Computed values

| Compound | Space group | System | Functional | Remark | Result |
|---|---|---|---|---|---|
| tetragonal MnNiCu₂ | I4/mmm | - | DFT (PBEsol) | - | density of states within about 0.2 eV of the Fermi level 0.460 states/eV per atom; mean Fermi velocity 4.886 10⁵ m/s; spin polarisation near the Fermi level -4.25 %; shear modulus (Hill average) 68.53 GPa; Young's modulus (Hill average) 181.4 GPa; elastic constant C11 216.2 GPa |
| tetragonal AgHg₂InS₄ | I-42m | neutral Hg monovacancy, supercell size: 32 atoms | r2SCAN+D3(BJ) | - | calculated widest gap near the Fermi level 0.572 eV; calculated gap between filled and empty levels 0.000 eV |
| Zr6Zn5In | Immm | - | r2SCAN meta-GGA | - | formation energy -0.3 eV per atom |
| tetragonal WRu₂Si | P4/mmm | (110) slab, 8.1 Å thin film | DFT-LDA | doubtful: it includes the strain energy of another functional's geometry | surface energy 2.9 J/m² |
| layered perovskite Sr₂RuO₄ | I4/mmm | H replacing O (next to 1 Ru), substituted fraction x = 1/20 | DFT (PBEsol) | - | substitution energy 3.1 eV |
| rhombohedral Co₃AuSb₁₂ | R-3 | neutral antisite Co on the Sb sublattice (next to 1 Au, 1 Co and 2 Sb), supercell size: 32 atoms | DFT (PBEsol) | - | density of states within about 0.4 eV of the Fermi level 0.417 states/eV per atom; spin polarisation near the Fermi level -11.42 %; net spin moment of the cell 2.042 μB; largest spin moment on one atom 1.590 μB |
| orthorhombic ordered InP₀.₁₂₅As₀.₃₇₅Sb₀.₅ | Pmm2 | Sn replacing In (site 8 of 8), substituted fraction x = 1/16 | MACE-MPA-0 (machine-learned potential) | - | substitution energy 0.5 eV |
| RhCr3S6 | R-3 | Sn substituting for Cr (site 2 of 2), 1 in 9 | OFR2 | - | density of states within about 0.4 eV of the Fermi level 0.223 states/eV per atom; spin polarisation near the Fermi level -16.71 %; net spin moment of the cell 5.188 μB; largest spin moment on one atom 2.847 μB |
| trigonal ordered Mg₀.₂₅Cd₀.₂₅Zn₀.₅Se | P3m1 | neutral antisite Mg on the Cd sublattice, 32-site supercell, all Δμ = 0 relative to the elemental phases | r2SCAN+D3(BJ) | - | formation energy -1.5 eV |
| Ba2CaS3 | Immm | (001) surface, 13.0 Å film | GW (G0W0 from r2SCAN) | - | calculated band gap 3.9 eV |
| Ta2Pd | P4/nmm | neutral B interstitial, 24-atom cell | r2SCAN meta-GGA | - | density of states within about 0.4 eV of the Fermi level 0.712 states/eV per atom |
| rhombohedral BaZn₂Al | R-3m | (11-20) slab, 8.8 Å thin film | HSE12s | doubtful: it includes the strain energy of another functional's geometry | surface energy 0.6 J/m² |
| monoclinic Sc₂Cu₂Zn₃ | C2/m | (100) slab, 8.3 Å thin film | DFT-LDA | - | density of states within about 0.2 eV of the Fermi level 0.766 states/eV per atom |
| tetragonal Sr₂Zr₂Sb₂OF₂ | I4/mmm | (100) slab, 8.6 Å thin film | SOGGA | doubtful: it includes the strain energy of another functional's geometry | surface energy 1.0 J/m² |
| Ir3Al4 | R-3m | (0001) surface, 6.7 Å film | DFT-LDA | doubtful | work function 4.6 eV |
| tetragonal Cs₂SeF₄Cl₂ | I4/m | (101) slab, 17.4 Å thin film | DFT (PBEsol) | - | mean distance to the nearest neighbour 2.271 Å; distance between the film's outermost nuclei 14.72 Å; shortest distance between two atoms 1.895 Å |